CdF2(111) slab, ligand transfer F* + BCl3 → Cl* + BFCl2, which hands Cl to a top Cd atom (originally bonded to 7 F), surface area of 1.50 nm² per cell / r2SCAN+rVV10 / new chlorine–cadmium bond length in the product 2.66 Å